First-principles data

## SnSi (F-43m, No. 216)
r²SCAN, on the structure from r²SCAN+rVV10, of the electrons alone, at long wavelengths results
n_r2SCAN: 3.815
birefringence calculated with r²SCAN: 0.000

## NaCaBr5 (Pnma, No. 62)
r²SCAN, on the structure from HSEsol, of the electrons alone, at long wavelengths results
n_r2SCAN: 1.916
birefringence calculated with r²SCAN: 0.875

## In3Sn3RuSi2AsO8 (R3m, No. 160)
r²SCAN, on the structure from r²SCANh, of the electrons alone, at long wavelengths results
n_r2SCAN: 2.806
birefringence calculated with r²SCAN: 0.019

## ZnMo3Te2Se2 (P1)
r²SCAN, on the structure from r²SCANh, of the electrons alone, at long wavelengths results
n_r2SCAN: 3.903
birefringence calculated with r²SCAN: 0.162

## BeCdZn2P4 (P21, No. 4)
r²SCAN, on the structure from r²SCAN, of the electrons alone, at long wavelengths results
n_r2SCAN: 3.664
birefringence calculated with r²SCAN: 0.458

## ZnMo3Se4 (P1, No. 1)
r²SCAN, on the structure from r²SCANh, of the electrons alone, at long wavelengths results
n_r2SCAN: 3.719
birefringence calculated with r²SCAN: 0.272

## Zn3TiGe2N6 (Pna21)
r²SCAN, on the structure from HSE06, of the electrons alone, at long wavelengths results
n_r2SCAN: 2.459
birefringence calculated with r²SCAN: 0.042